Calculated properties

Crystal	System	Method	Remark	Result
initially bare Al(111), after adsorbing 10.9 S per nm²	reaction H2S(g) → S(surface) + H2(g), 0.83 nm² cell	RPBE//r2SCAN+rVV10	r2SCAN+rVV10 missed its lab check; a rebuilt layer, which a real surface needn't reach	mean energy change of the reaction on going from zero to this coverage -1.29 eV
initially clean α-Al$_{2}$O$_{3}$(0001) surface with 5.1 O atoms per nm² each replaced by 2 Br	reaction O(surface) + 2 HBr(g) → 2 Br(surface) + H2O(g), 1.37 nm² surface cell	HSE06//r2SCAN+rVV10	not checked against measurements; a rebuilt layer, which a real surface needn't reach	mean energy change of the reaction on going from zero to this coverage -0.58 eV; mean reaction energy between 2.9 nm⁻² and this coverage 0.56 eV
α-cristobalite SiO2(101) with 4.9 single silanols per nm², after replacing 0.6 OH per nm² by F	reaction OH(surface) + HF(g) → F(surface) + H2O(g), 1.63 nm² cell	r2SCAN+rVV10	not checked against measurements	mean energy change of the reaction on going from zero to this coverage -0.35 eV
7.6 HCl/nm² adsorbed on hydroxylated monoclinic HfO$_{2}$(001) with an initial bridging-OH coverage of 7.6 nm⁻²	reaction HCl(g) → HCl(surface, split or whole), 1.05 nm² surface cell	rev-vdW-DF2//r2SCAN+rVV10	not checked against measurements	mean energy change of the reaction on going from zero to this coverage -0.86 eV; mean reaction energy between 5.7 nm⁻² and this coverage -0.39 eV
Si(111) with a full top-site H termination (one H per top Si atom) after adsorbing 2.6 HCl per nm²	reaction HCl(g) → HCl(surface, split or whole), 1.15 nm² surface cell	RPBE//r2SCAN+rVV10	r2SCAN+rVV10 missed its lab check on metals; a rebuilt layer, which a real surface needn't reach	mean energy change of the reaction on going from zero to this coverage -0.21 eV; mean reaction energy between 1.7 nm⁻² and this coverage -0.74 eV
initially clean bixbyite In$_{2}$O$_{3}$(111) after adsorption of 5.1 HBr/nm²	reaction HBr(g) → HBr(surface, split or whole), 1.78 nm² surface cell	rev-vdW-DF2//r2SCAN+rVV10	not checked against measurements; a rebuilt layer, which a real surface needn't reach	mean energy change of the reaction on going from zero to this coverage -1.74 eV; mean reaction energy between 3.4 nm⁻² and this coverage -1.26 eV
rearranged form of bare β-Si3N4(0001), after replacing 2 N by 3 O at 5.3 places per nm²	reaction 2 N(surface) + 3/2 O2(g) → 3 O(surface) + N2(g), 1.50 nm² cell	HSE06//r2SCAN+rVV10	not checked against measurements; a rebuilt layer, which a real surface needn't reach; its edge-sharing tetrahedra may be unusually reactive; the slab may be too thin	mean energy change of the reaction on going from zero to this coverage -10.63 eV
S-covered Ni(111) at a coverage of 14.4 S atoms/nm², starting from the clean surface	reaction S(g) → S(surface), 0.62 nm² surface cell	r2SCAN+rVV10	this method missed its lab check; a rebuilt layer, which a real surface needn't reach	mean energy change of the reaction on going from zero to this coverage -4.42 eV
I-covered Cu(110) at a coverage of 8.4 I atoms/nm², starting from the clean surface	reaction HI(g) → I(surface) + 1/2 H2(g), 0.72 nm² surface cell	rev-vdW-DF2//r2SCAN+rVV10	r2SCAN+rVV10 missed its lab check; a rebuilt layer, which a real surface needn't reach	mean energy change of the reaction on going from zero to this coverage -1.44 eV
H-covered Pt(111) at a coverage of 11.2 H atoms/nm², starting from the clean surface	reaction 1/2 H2(g) → H(surface), 0.80 nm² surface cell	RPBE//r2SCAN+rVV10	r2SCAN+rVV10 missed its lab check; r2SCAN+rVV10's magnetism here may be an artefact	mean energy change of the reaction on going from zero to this coverage -0.26 eV; mean reaction energy between 7.5 nm⁻² and this coverage -0.18 eV
initially clean bixbyite Y$_{2}$O$_{3}$(111) after adsorption of 0.5 HF/nm²	reaction HF(g) → HF(surface, split or whole), 1.94 nm² surface cell	r2SCAN+rVV10	not checked against measurements	mean energy change of the reaction on going from zero to this coverage -3.07 eV
O-covered NiAl(110) at a coverage of 17.3 O atoms/nm², starting from the clean surface	reaction O(g) → O(surface), 0.92 nm² surface cell	r2SCAN+rVV10	this method missed its lab check; a rebuilt layer, which a real surface needn't reach; r2SCAN+rVV10's magnetism here may be an artefact	mean energy change of the reaction on going from zero to this coverage -7.01 eV